Computed values

When monoclinic KRbSrCd₂S₄ in Cm is calculated with HSE06 (remark: doubtful: it includes the strain energy of another functional's geometry), the energy of mixing from Rb2SrCd2S4 and K2SrCd2S4 in the C2/m structure is 0.715 meV/atom.